Simulation summary

| compound | symmetry | case | method | remark | result |
|---|---|---|---|---|---|
| V2Mo | I4/mmm | (110) surface, 6.4 Å film | DFT (r2SCAN) | - | workfunction 4.8 eV |
| Pb4Se3Te | Imm2 | (100)-oriented surface, 6.2 Å film | HISS+SOC | - | electron affinity (EA) 3.5 eV |
| Mg3Cd3La8Ge2 (magnesium cadmium lanthanum germanide) | I4/mmm | - | PET-OMAD-S (machine-learned potential) | - | transverse elastic wave velocity in the polycrystal 1.424 km s⁻¹; Debye characteristic temperature from elastic data 157.2 K |
| B2 RuTi | Pm-3m | substitutional sodium on the titanium site, 1 in 16 | DFT (r2SCAN) | - | DOS within ~0.4 eV of EF 0.289 states/eV per atom |
| MnAu2Zn intermetallic | - | (110) film, about 9 Å thick, with Pd for the outermost Au | hybrid DFT (HSE06) | - | workfunction 4.4 eV |
| Pd3Au2Al intermetallic | C2/m | neutral aluminum vacancy defect, 36-atom cell | r2SCAN+SOC | - | DOS within ~0.4 eV of EF 0.308 states/eV per atom |
| PtTa2Se6 | - | sheet | r2SCAN-L | - | workfunction 5.0 eV |
| CdPbOCl2 | P21/c | (010)-oriented surface, 18.1 Å film | DFT (PBEsol) | - | electron affinity (EA) 3.6 eV |
| Ti3InN (titanium indium nitride) | R-3m | substitutional boron on the nitrogen site, 1 in 7 | r2SCAN+rVV10 | - | substitution energy 2.4 eV |
| TiNbV4 intermetallic | F-43m | neutral vanadium on the titanium site, 24-atom cell, from the pure elements | LAK | doubtful: it includes the strain energy of another functional's geometry | defect formation energy -0.1 eV |
| MnCoO4 (manganese cobalt oxide) | C2/m | - | MGGAC | - | highest spin moment of any atom 2.901 μB |
| Al2Zr8C3N3 | P-3m1 | substitutional boron on the carbon site (site 1 of 2), 1 in 9 | DFT (r2SCAN) | - | DOS within ~0.4 eV of EF 0.283 states/eV per atom |
| VW2Si6 (vanadium tungsten silicide) | C222 | (001)-oriented surface, 6.4 Å film | hybrid DFT (HSE06) | - | DOS within ~0.2 eV of EF 0.336 states/eV per atom |
| Ca2Pd4SnSi3 (calcium palladium tin silicide) | P-4m2 | substitutional aluminum on the silicon site (5-fold site), 1 in 12 | hybrid DFT (HSE06) | doubtful: it includes the strain energy of another functional's geometry | substitution energy 0.0 eV |
| SrGeN2 | P21/c | - | ωB97X | - | theoretical largest spacing between adjacent energy levels near the Fermi level 9.084 eV; theoretical E_LUMO − E_HOMO 9.084 eV |
| Sr4Nb3O10 (strontium niobium oxide) | I4/mmm | substitutional barium on the strontium site (9-fold site), 1 in 8 | r2SCAN+SOC | - | DOS within ~0.4 eV of EF 0.257 states/eV per atom |
| YInSe2 (yttrium indium selenide) | R3m | neutral interstitial oxygen atom, 28-atom cell, from the pure elements | DFT (r2SCAN) | - | defect formation energy -2.5 eV |
| Fe2TlS2 (iron thallium sulfide) | I4/mmm | - | DFT (PBEsol) | - | DOS within ~0.4 eV of EF 0.441 states/eV per atom |
| Al3InN2As2 | P3m1 | (11-20)-oriented surface, 9.1 Å film | vdW-DF3-opt2 | doubtful: it includes the strain energy of another functional's geometry | γ_surf 0.5 J/m2 |
| Pd4Au2Cu5 | C2/m | (100) surface, 12.8 Å film | OFR2 | doubtful | DOS within ~0.2 eV of EF 0.395 states/eV per atom |
| GdSi (gadolinium silicide) | Pnma | (010)-oriented surface, 5.8 Å film | PBEsol+U | - | DOS within ~0.2 eV of EF 0.558 states/eV per atom; spin polarisation in the vicinity of the Fermi level 63.11 %; highest spin moment of any atom 7.020 μB |
| YPdAs2 (yttrium palladium arsenide) | C2/m | neutral arsenic vacancy defect (4-fold site), 32-atom cell | DFT (PBEsol) | doubtful: it relaxed to a cell whose proportions differ from the given one's by over 8% | DOS within ~0.4 eV of EF 0.614 states/eV per atom |
| WPd3 intermetallic | - | (100) film, about 9 Å thick ({0001} on the underlying hexagonal axes), with Au for the outermost Pd | HSE12s | - | theoretical electronic band gap 0.0 eV |
| Ta4Rh5 | - | (100) film, about 8 Å thick ({110} on the underlying cubic axes) | DFT (PBEsol) | - | workfunction 4.3 eV |